Calculated properties

Task: estimate the HSE06 on r2SCAN geometries result for a Ga atom (neighbours O at 1.82, 1.85, 1.86 and 1.93 Å; nearest metal Zn at 2.88 Å; 4.16 Å from the defect) at an O vacancy (charge +1; the missing O was bonded to 2 In and 1 Ga; nearest metals Ga at 1.9 Å, In at 2.1 Å, In at 3.0 Å, Ga at 3.7 Å and Ga at 3.7 Å) in InGaZnO$_{4}$ (amorphous) (remark: not checked against measurements; a learned potential made the glass; it may ionize in a larger cell; this method's Ga and In couplings were 30 to 70% too small in two measured radicals; the isotropic part lacks core polarization; this form is never the stable one in HSE06).
Answer: isotropic ⁶⁹Ga hyperfine coupling 155 MHz, principal ⁶⁹Ga hyperfine value (smallest in size) 150 MHz, principal ⁶⁹Ga hyperfine value (middle in size) 151 MHz and principal ⁶⁹Ga hyperfine value (largest in size) 165 MHz

Q: What does PBEsol + transition-state theory with r2SCAN vibrations give for the Si adatom on the Si-terminated C54 TiSi$_{2}$(111) surface (top atoms shifted to the lowest form found in the cut's own cell, with a the shortest axis and c the longest) (remark: the same calculation in r2SCAN missed its lab check on pure metals' adatoms; a lower path may exist; the path runs obliquely to this direction)?
A: The log10 of the defect's own diffusion coefficient in cm²/s at 300 °C (across [-110]) is -10.8, the log10 of the surface mass-transport diffusivity δD in cm³/s at 100 °C (across [-110], stoichiometric crystal) is -30.6, the log10 of the surface mass-transport diffusivity δD in cm³/s at 300 °C (across [-110], stoichiometric crystal) is -23.5 and the log10 of the surface mass-transport diffusivity δD in cm³/s at 400 °C (across [-110], stoichiometric crystal) is -21.5.

Q: What does r2SCAN+rVV10 give for interstitial Ru in zinc-blende InSb (space group F-43m) (remark: the guest may have taken a host atom's site)?
A: The Bader charge of the Ru atom (defect charge +1) is -0.33 e.

Task: estimate the scalar-relativistic MP2 result for an isolated neutral Rh–Sb atom pair (collision: head-on, energy: CM frame, electronic state: lowest found) (remark: not checked against measurements; far from CCSD(T), as second order isn't enough).
Answer: distance of closest approach (at 1 eV) 1.827 Å, distance of closest approach (at 3 eV) 1.770 Å and distance of closest approach (at 10 eV) 1.645 Å

Q: What does transition-state theory on RPBE//r2SCAN+rVV10 give for the etch step (*O)Si(CH3)3 + HF(g) → *OH + SiF(CH3)3(g) (HF breaking the last Si-O back bond) on α-cristobalite SiO$_{2}$(101) surface with 2.4 trimethylsiloxy groups/nm² and 2.4 OH/nm² (surface area of 1.63 nm² per cell) (remark: r2SCAN+rVV10 missed its lab check on barriers)?
A: The log10 of the rate of crossing the barrier in s⁻¹ (from the gas at 1 Torr, per free site, 25 °C) is -19.6, the log10 of the rate of crossing the barrier in s⁻¹ (from the gas at 1 Torr, per free site, 250 °C) is -10.3 and the log10 of the rate of crossing the barrier in s⁻¹ (from the gas at 1 Torr, per free site, 600 °C) is -5.2.

Q: What does r2SCAN give for a Ga atom (with a share of the trapped electrons; neighbours O at 1.94, 1.94 and 2.23 Å; H at 1.76 Å; nearest metal Ga at 2.50 Å; 1.74 Å from the defect) at an O vacancy holding one H (charge -1; as H on metal; the missing O was bonded to 2 Ga and 2 Zn; nearest metals Ga at 1.1 Å, Ga at 1.7 Å, Zn at 2.5 Å, Ga at 3.2 Å and Zn at 3.4 Å) in non-crystalline Ga-Zn oxide of metal composition Ga:Zn = 2:1 (remark: a learned potential made the glass; metals trap two of the electrons, and in HSE06 such forms are almost never as stable as charge +1; includes a lasting rearrangement of the glass)?
A: The gain of s electrons in the atom's sphere (relative to the same atom without the defect) is 0.10.

Q: What does scalar-relativistic r2SCAN give for an isolated neutral Si–Zr atom pair (most stable electronic state found within the spin-unrestricted approach)?
A: The net number of unpaired spins (1.8 Å apart) is 2 and the net number of unpaired spins (2 Å apart) is 2.

Q: What does r2SCAN on r2SCAN+rVV10 geometries give for an O atom (in CO; bonded to C) of reacted Co(CO)3(NO) (split into C2CoNO3 (on Al and Ru) and CO (on Ru)) on clean RuAl(110) surface (adsorbed at an areal density of 1.00/nm²) (remark: other products may be lower)?
A: The Bader charge of O (ground state) is -1.15 e, the Bader charge of O (with the core hole, counting its charge) is -0.72 e and the adsorbate's gain of Bader electrons with the core hole (which overstates the charge transfer) is 0.99.

Task: estimate the DD-RSH-CAM result for an yttrium substitutional on tin (YSn) in rutile SnO$_{2}$ (space group No. 136) (remark: a lower state may be missing; the carriers may be the host's own; a charge may not be stable; a further charge may be stable; this method missed its lab check).
Answer: highest stable charge 1 e

Q: What does PBE0-D3(BJ)/SMD//B3LYP-D4 give for the rupture of the silicon–chlorine bond in Si(OSiH$_{3}$)$_{2}$(OH)-Cl (a molecular model of SiO$_{2}$ with residual chlorine) by the OH⁻ ion in aqueous medium (direct mechanism with no adduct intermediate, 3 additional explicit waters, etchant concentration 1 mol/L) (remark: this method missed its lab check; the change with temperature is unreliable)?
A: The log10 of the Eyring rate per bond in s⁻¹ (80 °C, 1 mol/L of etchant) is 4.7.

Q: What does rev-vdW-DF2 give for Al-terminated Al$_{3}$Ta(110) with an adlayer of F atoms (in-plane cell area 1.4 nm²) (remark: the surface itself rearranges; at best metastable in rev-vdW-DF2; lies above a mixture of thinner and denser layers in rev-vdW-DF2; may be far too high, as forms that rebuild the surface were set aside)?
A: The work function (17.2 per nm²) is 4.81 eV and the mean Bader charge per adsorbate (17.2 per nm²) is -0.92 e.

Task: estimate the r2SCAN+rVV10 result for H$_{2}$ on clean Si$_{0.5}$Ge$_{0.5}$(100)-p(2×2) with buckled dimers (intact molecule, surface coverage 0.82 nm^-2) (remark: one random arrangement of the alloy).
Answer: net Bader charge on the adsorbate -0.01 e and vacuum level shift on adsorption -0.01 eV

Q: What does r2SCAN+rVV10 give for the reaction Ca* + 2 F* + CH3COOH(g) → Ca vacancy + CaF(CH3COO)(g) + HF(g) at a top Ca atom (originally bonded to 7 F) on CaF$_{2}$(111) surface (surface area of 1.52 nm² per cell) (remark: this method missed its lab check on which materials etch)?
A: The overall reaction energy per atom removed is 6.13 eV.

Task: estimate the HSE06 on r2SCAN+rVV10 geometries result for ZrO$_{2}$:Ce in the polar orthorhombic phase at 12.5% cation substitution, the dopants filling adjacent (010) cation planes in turn (Zr$_{28}$Ce$_{4}$O$_{64}$ cell at zero stress, coherent polarization reversal in which polar layers become spacers and vice versa) (remark: not checked against measurements).
Answer: switching barrier 21.2 meV per formula unit

Q: What does B3LYP-D4/C-PCM with 12 explicit outer waters give for the neutral complex [VF$_{3}$(H$_{2}$O)$_{3}$] in water (octahedral, S = 1)?
A: The mean bond length from V to F is 1.916 Å, the mean bond length from V to water is 2.080 Å, the number of hydrogen bonds donated to the outer waters is 6 and the number of hydrogen bonds accepted from the outer waters is 6.

Task: estimate the RPBE ΔSCF on r2SCAN+rVV10 geometries result for an F atom (bonded to Ir of the surface; one of 3 alike) of reacted ClF3 (split into Cl (on Ir) and 3 × F (on Ir)) on uncovered (111) face of iridium (adsorbed at an areal density of 0.98/nm²) (remark: not checked against measurements; other products may be lower).
Answer: core-level F 1s binding-energy shift (relative to F bonded to Cl in gaseous ClF3, the mean over its unlike such atoms, after adding the adsorbate-free surface's work function) -5.73 eV

Q: What does harmonic transition-state theory on optB88-vdW//rev-vdW-DF2 give for Si$_{2}$(a) → 2 Si(a), RhAl(110), Al/Rh termination (remark: the same calculation in rev-vdW-DF2 missed its lab check on barriers)?
A: The log10 of the backward rate constant in s⁻¹ (300 °C, per site at unit coverages) is 11.3.

Q: What does transition-state theory with Eckart tunneling on r2SCAN-D4//ωB97X-D3(BJ) give for the exchange reaction ZrCl$_{4}$(g) + SiH(CH$_{3}$)$_{3}$(g) → ZrHCl$_{3}$(g) + SiCl(CH$_{3}$)$_{3}$(g) (remark: not checked against measurements)?
A: The log10 of the rate constant in cm³ molecule⁻¹ s⁻¹ (100 °C, high-pressure limit) is -27.4, the log10 of the rate constant in cm³ molecule⁻¹ s⁻¹ (200 °C, high-pressure limit) is -24.7, the log10 of the rate constant in cm³ molecule⁻¹ s⁻¹ (300 °C, high-pressure limit) is -22.9 and the log10 of the rate constant in cm³ molecule⁻¹ s⁻¹ (400 °C, high-pressure limit) is -21.6.

Q: What does HSE06 give for a Si dangling bond with two Ge back bonds and one O back bond near the interface between a HfO$_{2}$/SiO$_{2}$ stack and Si$_{0.75}$Ge$_{0.25}$(001) strained to the Si lattice constant (0.4 Å into the Si0.75Ge0.25 from interface 4, the lower (001) face of Si0.75Ge0.25 against SiO2, total charge 0, reaction: Si-H + H2O → Si-OH + H2) (remark: one path at one site in one model; more than one step, with one saddle converged; the products have a lower arrangement; not checked against measurements)?
A: The reverse barrier is 1.44 eV.

Task: estimate the ωB97M-V/C-PCM//B3LYP-D4 result for P–O scission by H$_{3}$PO$_{4}$(aq) in PO(OH)$_{2}$-OSi(OH)$_{3}$ (PSG cluster model) (3 further explicit waters, etchant at 1 mol/L, an alternative to the lowest path found, dissociative path) (remark: this method missed its lab check; rough, as a constrained structure stands in for a saddle).
Answer: Gibbs energy barrier at 25 °C (largest rise from the reactants or any minimum reached first) 166.7 kJ/mol

Task: estimate the transition-state theory on PBEsol with r2SCAN+rVV10's prefactor result for a single Ru adatom on the Ru_0.75Ni_0.25 surface alloy on Ru(0001) (alloyed in the top layer only) (remark: not checked against measurements; the added element's arrangement is assumed).
Answer: rate per path of hopping in the easiest direction (25 °C) 0.0011 s⁻¹, rate per path of hopping in the easiest direction (100 °C) 1.6 s⁻¹, rate per path of hopping in the easiest direction (250 °C) 6200 s⁻¹ and rate per path of hopping in the easiest direction (400 °C) 610000 s⁻¹

Q: What does ωB97M-V//ωB97X-D3(BJ) give for the gas-phase dissociative ionization e⁻ + SiCl2(OH)2 → SiCl2(OH)⁺ + OH + 2 e⁻ (remark: not checked against measurements)?
A: The thermochemical threshold energy at 0 K is 13.08 eV.

Q: What does HSE06 give for polar orthorhombic ZrO$_{2}$ (space group Pca2_1) with 6.25% of the cations replaced by Lu and 6.25% by Nb (zero stress, single Zr$_{28}$Lu$_{2}$Nb$_{2}$O$_{64}$ SQS, single domain, axis 1 ∥ long axis, axis 3 ∥ P (fluorite reference)) (remark: not checked against measurements)?
A: The elastic constant C44 is 87 GPa, the elastic constant C55 is 79 GPa and the elastic constant C66 is 117 GPa.

Q: What does LDA give for monoclinic (P21/c) Hf0.5Zr0.5O2 with La on 6.25% of the cation sites, compensating vacancies on 1.56% of the O sites and uncompensated vacancies on 3.12% of the O sites (stress-free, one quasi-random Hf15Zr15La2O61 cell) (remark: not checked against measurements)?
A: The calculated band gap (counting any defect levels) is 0.3 eV.